DFT results

Compound	Case	Theory	Remark	Result
solute P atom at the [001] symmetric tilt CSL boundary Σ17(410) in fcc Cu	substituting for Cu 1.1 Å from the boundary plane, one solute atom per 0.79 nm²	DFT-r2SCAN	this method missed its lab check	ΔE<sub>seg</sub> (bulk Cu substitutional reference, negative = exothermic segregation) -0.79 eV
a-Al<sub>2</sub>O<sub>3</sub> (7.2 OH/nm²)	reaction Mo(CO)6 → Mo(CO)5* + CO at a full inhibitor layer of aniline (bound by aniline + OH* → C6H6N* + H2O; 4.5 per nm²), 1.11 nm² cell	optB88-vdW//r2SCAN+rVV10	not checked against measurements; from a constrained structure, not a true saddle; one patch of a glass that a learned potential made; the slab has a lower form	energy of the transition state with respect to the separated reactants 7.26 eV; E<sub>TS</sub> − E<sub>IS</sub>, with the adsorbed state as initial state (IS) 7.73 eV
a-In-Ga-O (cation ratio In:Ga = 1:1)	O atom (bonded to 3 In and 1 Ga; 3.41 Å from the defect) at an O vacancy (charge 0; the missing O was bonded to 3 In and 1 Ga; nearest metals Ga at 1.7 Å, In at 2.0 Å, In at 2.5 Å, In at 2.7 Å and In at 3.2 Å)	HSE06 on r2SCAN geometries	such values missed their lab check; a learned potential made the glass; it may ionize in a larger cell	C_Q (e²qQ/h) of ¹⁷O 2.18 MHz
the aqueous cleavage of the W-O bond of WO2(OH)-OWO2OH (a cluster model of WO3) by HF2⁻	3 further explicit waters, etchant at 1 mol/L, a path on which the metal first binds the new group	ωB97M-V/C-PCM//B3LYP-D4	this method missed its lab check; in ωB97M-V/SMD it lies below a neighboring minimum, so is no barrier from that side; includes the metal's uptake of water; the metal may hold too few waters; forms with a further bridge, which can be much lower, were left out	free energy of the W–F bond-forming transition state TS1 relative to the isolated reactants at 25 °C -75.6 kJ mol⁻¹; TS3 free energy vs. free reactants (W-O bond rupture, 25 °C) -75.3 kJ mol⁻¹
the reaction Mo((CH3)3CN)(N(CH3)2)* → Mo(N(CH3)2)* + (CH3)3CN* on Mo/N-terminated β-Mo2N(001)	-	harmonic transition-state theory on optB88-vdW//rev-vdW-DF2	the same calculation in rev-vdW-DF2 missed its lab check on barriers; the program warned about an electronic state; a much lower path may exist; an earlier saddle may be higher	log10 of the forward rate constant in s⁻¹ at 200 °C -3.4; log10 of the forward rate constant in s⁻¹ at 300 °C -0.5; log10 of the forward rate constant in s⁻¹ at 400 °C 1.5
Si (silicon)	nearest-neighbor H<sub>i</sub>–C<sub>i</sub> pair, charge +1, Cs symmetry, local vibrational mode: the 4th highest of 7	DFT-r2SCAN	-	proportion of the vibrational mode's kinetic energy localised on the carbon of the defect 0.63; mode KE fraction on one Si (1.80 Å from defect C) 0.28; proportion of the vibrational mode's kinetic energy localised on the hydrogen of the defect 0.08; angle between ⟨100⟩ and the displacement of the defect C atom 9 °
(Mg, Ge)-codoped w-AlN with Mg on 8.33% and Ge on 8.33% of cation sites	stress-free, one quasi-random Al40Mg4Ge4N48 cell, single domain	DFT (LDA)	not checked against measurements	elastic constant C<sub>11</sub> 373 GPa; elastic constant C<sub>12</sub> 137 GPa; elastic constant C<sub>13</sub> 109 GPa; elastic constant C<sub>33</sub> 348 GPa; elastic constant C<sub>44</sub> 108 GPa
the aqueous reaction H2SO4 + Si(OH)3(N(SiH3)2) → Si(OH)3(OS(O)2(OH)) + SiH3(NHSiH3)	undissociated molecules at 1 mol/L in pure water, no explicit solvent	r2SCAN-D4/SMD//B3LYP-D4	checked against only a few measurements	ΔG of reaction (25 °C) -28.0 kJ mol⁻¹
hexagonal SiC (4H, P6₃mc) with 1.3×10²¹ Al atoms/cm³ occupying 2.78% of the C positions	periodic array of neutral dopants, site beside 4 Si (quasi-cubic), at the undoped r2SCAN lattice, site symmetry 3m, no spin-orbit coupling	HSE06 on r2SCAN geometries	not checked against measurements; another form is close in energy, and other methods may prefer it	minority-spin energy shift of the lowest split CBM component (doped minus undoped) 0.026 eV; spectral weight carried by the lowest level split from the bottom of the conduction band, for minority spin 53 %; doping-induced shift of the second-lowest level of the split conduction band edge (minority spin) 0.167 eV; spectral weight of the next-to-lowest minority-spin level formed by the splitting of the bottom of the conduction band 41 %
α-quartz SiO2(10-10) with 7.6 vicinal silanols per nm²	etch step (*O)3Si(OH) + HCl(g) → (*O)3SiCl + H2O(g) (HCl replacing OH), 1.31 nm² cell	RPBE//r2SCAN+rVV10	not checked against measurements	ΔE<sub>ads</sub> prior to reaction (< 0 when bound) -0.04 eV; reaction energy from separated reactants to separated products 0.65 eV; energy of the adsorbed products relative to the separated reactants 0.47 eV; E<sub>des</sub> of the gaseous product 0.19 eV
subsurface phosphorus occupying an interstitial position in Ir(111)	1.7 P atoms/nm², most stable site 2.15 to 4.3 Å deep	rev-vdW-DF2	a host atom moved far off its site	P vibrational frequency (lowest of three modes, frozen lattice) 300 1/cm; vibrational wavenumber of P in the frozen host (intermediate mode of three) 321 1/cm; ν<sub>max</sub>(P) (highest of 3 modes, fixed host) 499 1/cm
the gas-phase oxidative addition Ru(CH3)Cp(CO) + Si2H6 → Ru(SiH3)2(CH3)Cp(CO)	-	PBE0-D3(BJ)//ωB97X-D3(BJ)	the same calculation in ωB97M-V missed its lab check on transition metals' reaction enthalpies	Δ<sub>r</sub>H(298 K) -188.4 kJ mol⁻¹
gas-phase reaction B(NMe2) → B + NMe2	-	ωB97M(2)//PBE0-D3(BJ)	not checked against measurements	bond-breaking enthalpy at 298 K 512.5 kJ mol⁻¹
a-HfO<sub>2</sub> (6.7 OH/nm²)	(cyclopentadienyl)tris(dimethylamido)hafnium adsorbed on a full inhibitor layer of (dimethylamino)trimethylsilane (bound by SiMe3(NMe2) + H* → SiC3H9* + C2H7N; 2.5 per nm²), less one molecule per cell,, 1.19 nm² cell	transition-state theory on rev-vdW-DF2//r2SCAN+rVV10	not checked against measurements; one patch of a glass that a learned potential made; with estimated vibrations	Arrhenius parameter E<sub>a</sub> of molecular desorption at 250 °C 0.85 eV; common logarithm of k<sub>des</sub> in s⁻¹ for the molecularly adsorbed species leaving intact at 150 °C 9.0; common logarithm of k<sub>des</sub> in s⁻¹ for the molecularly adsorbed species leaving intact at 250 °C 10.9; common logarithm of k<sub>des</sub> in s⁻¹ for the molecularly adsorbed species leaving intact at 350 °C 12.2
amorphous InGaZnO4 with 6.9 OH per nm²	N atom (bonded to 2 C and Si; accepting an H bond from O) of intact adsorbed SiMe2(NMe2)2, coverage 0.86 per nm²	r2SCAN+rVV10	one small patch, and a learned potential made the glass; the surface is metastable, as it has a lower form; a bond of the surface opens	d_N-C 1.47 Å; d_N-Si 1.75 Å; H···A hydrogen-bond length (accepted from O) 1.73 Å; height along the surface normal, measured from the adsorbate-free slab's topmost heavy atom 2.1 Å
rearranged fluorinated rutile TiO<sub>2</sub>(110) with F at terminal and bridging sites, after HF adsorption to a coverage of 1.7 nm⁻²	removal of one surface atom as TiF4(g), 1.15 nm² cell	RPBE//r2SCAN+rVV10	not checked against measurements; a rebuilt layer, which a real surface needn't reach; an upper bound; sensitive to the slab's thickness	removal energy at the easiest site found, with any ligands taken from the surface 0.30 eV
cleavage of the CrOBr<sub>2</sub>–Br bond in gas-phase CrOBr<sub>3</sub>	-	PBE0-D3(BJ)//ωB97X-D3(BJ)	not checked against measurements	ΔE<sub>diss</sub>(0 K) 1.63 eV
a free-standing (001) film of 4 cation layers cut from polar orthorhombic (Pca21) Hf0.5Zr0.5O2	polar axis c, Hf and Zr in alternate planes, 1×2 cell, with 1 × (O²⁻ added on the positive face and O²⁻ taken off on the negative face) per 53 Å² cell	r2SCAN+rVV10	not checked against measurements; it may have no barrier to the lower form; only metastable	longitudinal surface stress along the 5.04 Å edge of the surface cell (negative if compressive) -0.02 N/m; in-plane surface stress normal to the 5.04 Å lattice vector (positive = tensile) 0.65 N/m; absolute shear surface stress along the 5.04 Å lattice vector 1.36 N/m
the gas-phase ion-pair formation e⁻ + ZrCl3Br → ZrCl2Br⁺ + Cl⁻ + e⁻	-	r2SCAN-D4//ωB97X-D3(BJ)	not checked against measurements	thermochemical onset at 0 K 9.07 eV
isolated system of one neutral arsenic atom and one neutral tin atom	lowest electronic state found, the interaction energy over the bare nuclei's repulsion	scalar-relativistic r2SCAN	not checked against measurements	screening function at r = 0.3 Å 0.126; screening function at r = 0.35 Å 0.0988; screening function at r = 0.4 Å 0.0799; screening function at r = 0.45 Å 0.0635; screening function at r = 0.5 Å 0.0505; screening function at r = 0.6 Å 0.0337
Br/RuAl(110) with 1.0 Br atoms nm⁻² adsorbed on the originally clean surface	reaction Br(g) → Br(surface), 1.00 nm² cell	rev-vdW-DF2//r2SCAN+rVV10	r2SCAN+rVV10 missed its lab check; r2SCAN+rVV10's magnetism here may be an artefact	mean differential reaction energy over the range from zero to this coverage -3.40 eV
one H atom captured in an O vacancy in a-InGaZnO_x (In:Ga:Zn = 1:1:2)	mean over sites	HSE06 (relaxed in HSE06) + transition-state theory with r2SCAN prefactors	a learned potential made the glass; not checked against measurements	log₁₀ Γ (Γ in s⁻¹), minimum-barrier H hop between metal sites, charge +1, T = 100 °C -10.8; log₁₀ Γ (Γ in s⁻¹), minimum-barrier H hop between metal sites, charge +1, T = 250 °C -3.9; log₁₀ Γ (Γ in s⁻¹), minimum-barrier H hop between metal sites, charge +1, T = 400 °C -0.1
β-Si<sub>3</sub>N<sub>4</sub>(0001) with NH<sub>2</sub> and NH coverages of 6.0 and 6.0 nm⁻²	band of the N-H stretch of NH bonded to Mo and N (mixed with the antisymmetric N-H stretch of hydrogen-bonded NH2 bonded to N; one mode per cell) at the reacting site after the step N-MoF5* + N2H4 → N-MoF4(NHNH2)* + HF (earlier: MoF6 binds at N-H and loses F as HF; one surface proton had also moved), 1.5 nm² cell	rev-vdW-DF2	not checked against measurements; the product may have lower forms	IR intensity per cell from the dynamic dipole normal to the surface 4.1 km/mol
amorphous Al<sub>2</sub>O<sub>3</sub>/amorphous InGaZn<sub>4</sub>O<sub>7</sub> heterostructure	added N atom (bonded to 2 Al at 1.86 to 1.91 Å, 1 Ga at 1.95 Å and 1 Zn at 1.99 Å; 1.3 Å into the amorphous Al2O3 from the interface) at an O vacancy with 2 N in place of 2 O beside it (charge +2; 1.2 Å into the amorphous Al2O3 from the interface) in a stack	PBEsol ΔSCF on HSE06 geometries	atoms' shifts narrowly missed their lab check; one small model of the interface; includes a wider rearrangement of the stack	N 1s core level to amorphous InGaZn<sub>4</sub>O<sub>7</sub> VBM energy separation (calibrated to one measured peak) 395.93 eV
CHCHCHCHC* + O* -> CHCCHCHC* + OH* on W (110)	-	r2SCAN+rVV10//rev-vdW-DF2	the same calculation in rev-vdW-DF2 missed its lab check	E<sub>a</sub> relative to separately adsorbed reactants 1.61 eV
gas-phase reaction In(NEtMe) → In + NEtMe	-	a collision-limit estimate on r2SCAN-D4//PBE0-D3(BJ)	not checked against measurements; spin-orbit coupling is treated only roughly	upper-bound log10 k(p→∞) at 200 °C, with k in s⁻¹ -8.7; upper-bound log10 k(p→∞) at 300 °C, with k in s⁻¹ -4.4; upper-bound log10 k(p→∞) at 400 °C, with k in s⁻¹ -1.3
Co(0001) precovered with one monolayer of H in threefold fcc hollows	aniline adsorbed, 0.84 nm² cell	transition-state theory on r2SCAN+rVV10	not checked against measurements	Arrhenius parameter E<sub>a</sub> of molecular desorption at 250 °C 0.61 eV; log10(ν<sub>des</sub> / s⁻¹) for desorption of the intact molecule at 250 °C 16.6; common logarithm of k<sub>des</sub> in s⁻¹ for the molecularly adsorbed species leaving intact at 150 °C 9.3; common logarithm of k<sub>des</sub> in s⁻¹ for the molecularly adsorbed species leaving intact at 250 °C 10.8; common logarithm of k<sub>des</sub> in s⁻¹ for the molecularly adsorbed species leaving intact at 350 °C 11.7; common logarithm of k<sub>des</sub> in s⁻¹ for the molecularly adsorbed species leaving intact at 450 °C 12.3
Mo in place of one Co atom 4.3 Å below the Co/Si-terminated CoSi(100) surface	-	BEEF-vdW on rescaled rev-vdW-DF2 geometries	the same calculation in rev-vdW-DF2 missed its lab check on pure metals; the clean slab may be magnetic	E<sub>f</sub>(Mo_Co) vs. solid Mo and FM bulk Co 1.81 eV
atomic hydrogen on Rh(110)	1.6 H atoms/nm², most stable site	rev-vdW-DF2	-	H vibrational frequency (lowest of three modes, frozen lattice) 248 1/cm; vibrational wavenumber of H in the frozen host (intermediate mode of three) 1115 1/cm; ν<sub>max</sub>(H) (highest of 3 modes, fixed host) 1235 1/cm
tetragonal perovskite PTO	point defect Ru<sub>i</sub>	r2SCAN with HSE06 band edges	a lower state may be missing; a further charge may be stable	most positive thermodynamically stable charge state 4 e; minimum stable charge state 0.00 e
AlN (aluminum nitride)	point defect Zr<sub>i</sub>, in the lowest form on its migration path	DFT-HSE06	not checked against measurements	lowest principal value of the defect elastic dipole, q = +2, Fermi energy at the valence-band maximum (expansion positive) 22.9 eV; second-largest principal value of the elastic dipole tensor P<sub>ij</sub> at q = +2 with the Fermi level at the valence band edge (positive sign for expansion) 23.6 eV; largest principal value of the elastic dipole tensor in charge state +2 with the Fermi level at the VBM (positive for lattice expansion) 42.9 eV
splitting of Ru(C<sub>2</sub>H<sub>4</sub>)Cl(CO)<sub>3</sub>* into co-products RuCl(CO)<sub>3</sub>* and C<sub>2</sub>H<sub>4</sub>* on the (0001) face of ruthenium	-	harmonic transition-state theory on r2SCAN+rVV10//rev-vdW-DF2	the same calculation in rev-vdW-DF2 missed its lab check on barriers; only an estimate, as no saddle converged	log10 of the site-normalized backward rate constant in s⁻¹ at unit coverages, 300 °C 0.2